DFT results

| Crystal | Symmetry | System | Method | E_surf [J/m²] |
|---|---|---|---|---|
| Ag2GeTeS2 | Imm2 | (010) slab | r2SCAN+rVV10 | 0.4 |